Simulation summary

NaAgCl2 (P3m1)
functional: vdW-DF2
formation energy per atom: -1.51 eV/atom